Mg2Si5N8 (Cc), (11-1) face by r²SCAN+rVV10 (remark: may be polar) => surface energy 2.58 J/m²
Pb2PtO4 (Pbam) by r²SCAN+rVV10 => net moment 0.00 μB per atom
Cs2As3 (Fmmm) by the RPA on a reaction (on r²SCAN's orbitals) => energy to give off solid As by the RPA 0.40 eV per As atom
CoNiSi (Pnma), bands: pbesol by PBEsol+Gutzwiller => mass enhancement by the Gutzwiller approximation 1.22, electronic heat capacity coefficient γ by the Gutzwiller approximation, per formula unit 6.1 mJ/(mol K²), root-mean-square local moment along one axis by the Gutzwiller approximation, on the most magnetic site 1.47 μB